Ag4 Bi3 Mg4 Sb1 (I4mm) was studied in PBEsol, where its elastic constant C33 equals 86.55 GPa, its elastic constant C44 equals 5.85 GPa, its Poisson's ratio (Hill average) equals 0.413, its longitudinal speed of sound in a polycrystal equals 3.008 km/s, its transverse speed of sound in a polycrystal equals 1.156 km/s and its elastic Debye temperature equals 137.8 K.

Within r²SCAN+rVV10, Ag3 Ba3 Ca1 Pd3 Sr2 (C2) (-2% isotropic strain within the (100) plane) is found to have a density of states within about 0.4 eV of the Fermi level of 0.485 states/eV per atom, an energy relative to the unstrained cell of 5.248 meV/atom and a mean in-plane stress, positive in tension of -1.462 GPa.

Within HSE06, Pd2CuGa (P4/mmm) is found to have a volume of 14 Å³/atom.

Within HSE06, Br1 Cs2 I5 K4 (Amm2) is found to have a volume of 50 Å³/atom.

PrNiSi (P4/nmm) was studied in HSE06, where its density of states within about 0.2 eV of the Fermi level equals 0.585 states/eV per atom, its spin polarisation near the Fermi level equals 22.32 % and its largest spin moment on one atom equals 2.045 μB.

Cd5 Hg1 O6 (C2/m) (+0.8% isotropic strain within the (001) plane) was studied in r2SCAN, where its volume equals 14 Å³/atom.

ordered GaSCl0.5I0.5 (Pmm2) was studied in SCAN+rVV10, where its mean electron mass equals 0.87 m_e.

Within PBEsol, Co1 Fe8 Ni3 (P2/m) (keeping the CoFe8Pt3 lattice) is found to have a calculated band gap of 0.0 eV.